wolframite-type MgMoO4 (P2/c), (110) surface by r²SCAN -> E_surf 0.71 J/m²
CaCu9Si2(211) surface (No. 141) by r²SCAN -> E_surf 1.50 J/m²
CoIr(011) surface (No. 51) by r²SCAN -> E_surf 2.38 J/m²
MgGeTeO6(110) surface (No. 102) by r²SCAN -> E_surf 1.29 J/m²